DFT results

[HSE] skutterudite Co2Ge3Te3 (space group R-3): theoretical least direct gap = 1.16 eV, theoretical band gap with spin-orbit coupling = 1.08 eV, theoretical least direct gap with spin-orbit coupling = 1.12 eV [observed: band gap = 0.77 eV (n-type)]
[HSE] RbKCaCl4 (space group I4mm): theoretical least direct gap = 6.34 eV, theoretical band gap with spin-orbit coupling = 6.21 eV
[HSE] CaY2Se4 (space group Cmcm): theoretical least direct gap = 2.14 eV, theoretical band gap with spin-orbit coupling = 1.66 eV
[HSE] Fr2VSeS2 (space group C2/m): theoretical least direct gap = 2.17 eV, theoretical band gap with spin-orbit coupling = 2.08 eV, theoretical least direct gap with spin-orbit coupling = 2.17 eV
[HSE] Ca(BH4)2 (space group P42/m): theoretical least direct gap = 6.75 eV, theoretical band gap with spin-orbit coupling = 6.58 eV
[HSE] C6H20N6O8Pt (space group P-1): theoretical least direct gap = 4.77 eV, theoretical band gap with spin-orbit coupling = 4.70 eV, theoretical least direct gap with spin-orbit coupling = 4.70 eV
[HSE] Zn2(SeO3)F2 (space group Pnma): theoretical least direct gap = 6.19 eV, theoretical band gap with spin-orbit coupling = 6.18 eV
[r2SCAN+rVV10] Rb5PSe4Cl2 (space group Amm2): theoretical least direct gap = 2.17 eV
[HSE] C4H14CdCl4N2 (space group P21/c): theoretical least direct gap = 4.93 eV, theoretical band gap with spin-orbit coupling = 4.88 eV
[HSE] lithium thioindate (space group Pna21): theoretical least direct gap = 3.32 eV, theoretical band gap with spin-orbit coupling = 3.30 eV [observed: band gap = 3.59 eV (298 K), band gap = 3.57 eV (orthorhombic, direct)]
[HSE] C16H16N2O3S (space group P-1): theoretical least direct gap = 3.32 eV, theoretical band gap with spin-orbit coupling = 3.32 eV
[HSE] C12H14CuN4O4 (space group P21): theoretical least direct gap = 4.00 eV